Computed values

## Ra4OF6 [P4_2/nmc]
Boltzmann equation in r2SCAN results
off-diagonal share of the lattice thermal conductivity at 300 K from r2SCAN Boltzmann transport: 6.47 %
max-to-min anisotropy ratio of the phonon thermal conductivity at 300 K from r²SCAN BTE calculations: 1.16
lattice thermal conductivity along the least conductive direction at 300 K (BTE, r2SCAN): 3.44 W/m-K
mean relative phonon linewidth at 300 K (BTE, r2SCAN): 3.49 %
avg. lattice thermal conductivity (LTC) at 300 K with the r2SCAN meta-GGA: 3.81 W/m-K

## MgHg12 [Im-3]
DFT-PBEsol results
calculated VBM–CBM gap: 0.0 eV